A cobalt dopant on a germanium site (8-fold site) in Ca5Ge3O (space group Fmmm) (sublattice concentration 1/12) was studied in LDA, where its N(E) within ~0.4 eV of EF equals 0.638 states/eV per atom, its spin polarization around the Fermi energy equals -23.39 %, its net spin magnetic moment per cell equals 1.912 μB and its highest spin moment of any atom equals 1.654 μB.
a (0 1 0)-oriented SbGaS2Te surface (space group Cc) (thickness t = 13.9 Å) was studied in HSE06, where its E_vac − E_CBM equals 3.98 eV.